{"compound": "dimanganese nitride", "space_group": "P-31m", "system": "uud state", "method": "WC", "remark": "doubtful", "energy difference ΔE with respect to the FM-initialised solution [meV per Mn atom]": -28.83}
{"compound": "MnMoAs2", "space_group": "Pmn21", "system": "90° spin spiral", "method": "hybrid DFT (HSE06)", "remark": "doubtful", "energy difference ΔE with respect to the FM-initialised solution [meV per Mn atom]": 275.6}
{"compound": "manganese aluminum germanide", "space_group": "Pmmn", "system": "moments alternating up-down-up-down", "method": "hybrid DFT (HSE06)", "remark": "doubtful: it includes the strain energy of another functional's geometry", "energy difference ΔE with respect to the FM-initialised solution [meV per Mn atom]": 6.821}
{"compound": "CaMnRuSi2", "space_group": "I-4m2", "system": "uud state", "method": "HISS", "remark": "doubtful", "energy difference ΔE with respect to the FM-initialised solution [meV per Mn atom]": 138.0}
{"compound": "LaPdMnGe2", "space_group": "I-4m2", "system": "uud state", "method": "DFT (r2SCAN)", "remark": "doubtful", "energy difference ΔE with respect to the FM-initialised solution [meV per Mn atom]": 38.18}
{"compound": "MnIr3Al2", "space_group": "P-3m1", "system": "spins up-up-down-down", "method": "DFT-LDA", "remark": "doubtful", "energy difference ΔE with respect to the FM-initialised solution [meV per Mn atom]": 49.14}